First-principles data

At the r²SCAN level, the N 1s core level of Ti7NbN8 (Fm-3m, No. 225) (reference: TiN, in space group 225) shows a Fermi-level-referenced binding energy (BE) of 397.30 eV, a ΔBE of 0.13 eV, an initial-state component of the XPS chemical shift of 0.10 eV and a core-hole screening contribution to the binding energy shift of 0.02 eV.
At the r2SCAN+rVV10 level, Sr2HfS4 (P21/m, No. 11) (remark: has imaginary modes) shows a most negative vibrational frequency of the lattice of -61 1/cm, a maximum phonon frequency of 429 1/cm and a frequency of the uppermost LO branch as q → 0 of 429 1/cm.
According to r2SCAN + SOC, conduction-band electrons in TlBr2 (Pnna, No. 52) has a (S²σ/τ)_max at T = 300 K of 7.5 ×10¹⁰ W/(m K² s), a (S²σ/τ)_max at T = 600 K of 16 ×10¹⁰ W/(m K² s) and a (S²σ/τ)_max at T = 900 K of 21 ×10¹⁰ W/(m K² s).
At the r²SCAN level, Ba(AsF6)F (P-1, No. 2) shows an RMS atomic displacement (Ba, a axis, 298 K) of 0.102 Å, an rms displacement of Ba along the b axis at 298 K of 0.127 Å, a u_rms,∥c(Ba, 298 K) of 0.118 Å, an RMS atomic displacement (As, a axis, 298 K) of 0.110 Å, an rms displacement of As along the b axis at 298 K of 0.107 Å and a u_rms,∥c(As, 298 K) of 0.108 Å.
According to HSE06 + SOC, hole carriers in Sr2ScTaS6 (P21/c, No. 14) has a Seebeck coefficient α for a doping density of 1e+18/cm³ at 300 K of 458 μV K⁻¹, a Seebeck coefficient α for a doping density of 1e+19/cm³ at 300 K of 266 μV K⁻¹, a Seebeck coefficient α for a doping density of 1e+20/cm³ at 300 K of 109 μV K⁻¹ and a Seebeck coefficient α for a doping density of 1e+21/cm³ at 300 K of 48 μV K⁻¹.
At the r2SCAN and r2SCAN+rVV10 level, ordered CdSe0.2S0.8 (R3m, No. 160) (remark: signs depend on the cell's orientation) shows a linear electrooptic coefficient r33 (electronic only) of -2.65 pm/V, a linear electrooptic coefficient r22 (electronic only) of 1.77 pm/V, a linear electrooptic coefficient r13 (electronic only) of 1.10 pm/V and a linear electrooptic coefficient r51 (electronic only) of 1.10 pm/V.
At the r²SCAN level, chalcopyrite Ga0.5Al0.5As shows a Fröhlich polaron binding energy Ep (hole) of 9 meV and a binding energy Eb of the Frohlich electron polaron of 7 meV.
According to r²SCAN, AgS2O7 (P-1, No. 2) (at 300 K) has a phonon frequency below which 50% of the heat is carried of 41 1/cm and a phonon frequency below which 90% of the heat is carried of 299 1/cm.
According to r²SCAN, NdScGe (I4/mmm) has a vibrational free energy F_vib at T = 50 K of 25 meV per atom, a vibrational free energy F_vib at T = 100 K of 20 meV per atom, a vibrational free energy F_vib at T = 200 K of -2 meV per atom, a vibrational free energy F_vib at T = 298 K of -35 meV per atom, a vibrational free energy F_vib at T = 600 K of -182 meV per atom and a vibrational free energy F_vib at T = 1000 K of -437 meV per atom.
At the r²SCAN level, HfTiO4 (P1) shows a maximum thickness-shear electromechanical coupling coefficient k² of 5.8 %, a highest e31,f under substrate clamping of 1.12 C/m2 and a (e31,f²/ε)_max of 4.2 GPa.
At the r²SCAN level, BaNd2PdO5 (P4/mbm, No. 127) shows a u_rms,∥c(Ba, 298 K) of 0.098 Å, a u_rms of Ba perpendicular to c at 298 K of 0.092 Å, a u_rms,∥c(Nd, 298 K) of 0.070 Å, a u_rms of Nd perpendicular to c at 298 K of 0.063 Å, a u_rms,∥c(Pd, 298 K) of 0.053 Å and a u_rms of Pd perpendicular to c at 298 K of 0.065 Å.
According to r2SCAN+rVV10, Ca2InAlSe5 (Cmc21, No. 36) (at 300 K) has a phonon thermal conductivity along the a axis of 1.8 W m-1 K-1, a LTC along the b-axis of 0.54 W m-1 K-1 and a lattice part of the thermal conductivity along c of 0.69 W m-1 K-1.